Calculated properties

1. Li2TiN2 in P-4m2: HSE06 calculated minimum direct band gap 3.75 eV, theoretical density 3.05 g/cm³, energy relative to competing phases 165 meV per atom
2. TmRhTe in F-43m: PBE (remark: 4f levels left out) calculated bandgap 0.00 eV
3. HfIr2Sn2Sb in P-4m2: r2SCAN net spin moment 0.00 μ_B/atom
4. sodium antimony disulfide in C2: r2SCAN net spin moment 0.00 μ_B/atom
5. Mn2CrHf2N5 in R3m: HSE06+D3 formation energy from the elements -1.19 eV atom⁻¹
6. Co2SiO4 in I-42d, kelvin: 600: PBEsol+DMFT at 600 K, paramagnetic paramagnetic bandgap E_g calculated with DMFT 4.2 eV, largest PM-state long-lived site magnetic moment along one axis calculated with DMFT 2.9 μ_B, largest equal-time local moment along one axis in DMFT 2.90 μ_B
7. Ni3Be2Bi in P4/nmm: r2SCAN+rVV10 cell volume per atom 12.9 Å³/atom
8. FeO in P21/m: r2SCAN+U calculated minimum direct band gap 1.12 eV
9. La2CrN3 in Immm: r2SCAN net spin moment 0.00 μ_B/atom
10. lithium indium telluride in P-4m2: PBE calculated minimum direct band gap 0.83 eV [experimental value: LiInTe2 (chalcopyrite, I-42d): band gap = 1.46 eV]
11. BeHPO4·6H2O in P1: r2SCAN+rVV10 formation energy from the elements -1.41 eV atom⁻¹
12. Ra11VO13 in Pm: r2SCAN+U largest local moment 0.70 μ_B, saturation magnetisation μ_0M_s 0.00 T, energy gain of the FM state over the most stable alternative spin configuration -1 meV per magnetic atom
13. Fe2Cl3 in Cm, double counting: fixed, kelvin: 600: PBEsol+DMFT at 600 K with a fixed double counting, paramagnetic DMFT bandgap E_g in the PM phase 0.4 eV, largest PM-state long-lived site magnetic moment along one axis calculated with DMFT 3.7 μ_B, largest equal-time local moment along one axis in DMFT 3.74 μ_B
14. LiIrF4 in I-42m: r2SCAN+U theoretical density 6.70 g/cm³, energy relative to competing phases 63 meV per atom
15. Nd2MgSiO6 in P2_1/c: PBE cell volume per atom 11.1 Å³/atom
16. ZnBe2N2 in P4_2/nmc: r2SCANh calculated bandgap 4.12 eV
17. rutile germania: r2SCAN net spin moment 0.00 μ_B/atom
18. ZnPtTe2 in P4_2/mmc: r2SCAN+rVV10 net spin moment 0.00 μ_B/atom
19. Ni4BP in Pmc21: r2SCAN net spin moment 0.00 μ_B/atom
20. Ca2PCl in R-3m: HSE06, on r2SCAN's cells pressure coefficient of the HSE06 band gap -87.1 meV per GPa
21. Cu8B24S13 in P1: DD-r2SCANH with spin-orbit coupling DD-r²SCANH direct–fundamental gap difference E_g,dir − E_g 0.16 eV
22. Y2CuO4 in Cmce, double counting: following, kelvin: 600: PBEsol+DMFT at 600 K, paramagnetic largest PM-state long-lived site magnetic moment along one axis calculated with DMFT 0.8 μ_B, largest equal-time local moment along one axis in DMFT 0.92 μ_B
23. NaCrGe2S6 in C2/c: PBE cell volume per atom 21.0 Å³/atom
24. Ca3MnFe2O8 in Pmn21: HSE06 calculated bandgap 3.04 eV
25. TlOCl in Pmmn: optB86b-vdW calculated bandgap 0.67 eV
26. LiCaN in Pnma: r2SCAN+rVV10 theoretical density 2.79 g/cm³, E_coh 3.64 eV atom⁻¹
27. CrOCl2 in Immm: r2SCAN+U (remark: the magnetic order is undecided) net spin moment 0.50 μ_B/atom
28. CaBi3O4Te2 in Cmcm: r2SCAN cell volume per atom 20.9 Å³/atom
29. Mn3Fe2Si3 in P6_3/mcm: r2SCAN theoretical density 6.15 g/cm³, energy relative to competing phases -14 meV per atom, E_coh 4.49 eV atom⁻¹, DOS at E_F 0.39 per eV per atom
30. Sm2CoCrO6 in P21/m: r2SCAN (remark: 4f moments left out) net spin moment 0.00 μ_B/atom
31. WZ indium phosphide: r2SCAN theoretical density 4.70 g/cm³, energy relative to competing phases -279 meV per atom [experimental value: InP (F-43m): density = 4.78 g/cm³ (single crystal, 298 K)]
32. CaTe2 in Pnnm: PBE net spin moment 0.00 μ_B/atom